DFT results

| formula | space group | theory | result |
|---|---|---|---|
| NiYP2 | P4/nmm | r²SCAN | interband part of Im ε(ω) at a photon energy of 3 eV 9.7; interband part of Im ε(ω) at a photon energy of 5 eV 7.5 |
| Ir2Y | P63/mmc | r²SCAN | interband part of Im ε(ω) at a photon energy of 0.5 eV 78; interband part of Im ε(ω) at a photon energy of 0.75 eV 79; interband part of Im ε(ω) at a photon energy of 1 eV 62; interband part of Im ε(ω) at a photon energy of 1.25 eV 47; interband part of Im ε(ω) at a photon energy of 1.5 eV 35; interband part of Im ε(ω) at a photon energy of 2 eV 34 |